Computed values

* clean amorphous Al2O3 surface, surface O atom (bonded to 2 Al, and to Zn of the adsorbate; 0.1 Å above the adsorbate-free surface's top heavy atom; one of 2 alike) beside reacted ZnEt2 (split into C2H5Zn (on O) and C2H5 (on Al)), at a coverage of 0.90/nm²: r2SCAN+rVV10 (remark: one small patch, and a learned potential made the glass; other products may be lower) shortest O–Al bond 1.78 Å, O-Al bond length (max) 1.82 Å, d(O–Zn_ads) 1.97 Å
* F at the Σ13 (431)[-111] symmetric tilt grain boundary in fcc Cu, 1 solute atom per 0.98 nm²: RPBE (remark: only its sign in r2SCAN was checked against measurements) Rice-Wang change in cleavage work per impurity atom (negative when embrittling), impurity at its minimum-energy site on either cleaved surface -1.46 eV
* amorphous oxide with a metal composition of In:Ga:Zn = 4:1:1, O atom (bonded to 3 In and 1 Zn; 2.86 Å from the defect) at an O vacancy with one H 3.5 Å away (charge -1; as H on metal; the missing O was bonded to 2 In and 1 Ga; the metals nearest to the vacant site are In at 1.7 Å, In at 1.8 Å, In at 2.1 Å, In at 3.0 Å and In at 3.6 Å): r2SCAN meta-GGA (remark: not checked against measurements; a learned potential made the glass; it may ionize in a larger cell; metals trap two of the electrons, and in HSE06 such forms are almost never as stable as charge +1; without the cell's charged background, about 0.2 eV higher per unit of positive charge; with the core hole its sign may differ) initial-state chemical shift of the O 1s binding energy from its mean in the defect-free film 0.01 eV, initial-state O 1s core-level shift (CLS) from the same atom's binding energy in the pristine structure -0.10 eV
* interstitial-type N defect near the boundary of non-crystalline Al2O3 on non-crystalline InGaZnO4, 1.1 Å into the amorphous InGaZnO4 from interface 1, bonded to 1 Ga + 2 O at charge +3, bonded to 1 Al + 1 Ga + 1 O + 1 Zn at charge -1: HSE06 hybrid DFT (remark: one site in one model) net spin moment of the cell at charge +1 0.00 Bohr magnetons, distance from the N atom to its nearest bonded neighbor, O, in the +1 charge state 1.190 Å, IAO charge of the N atom, charge state +1 -0.18 e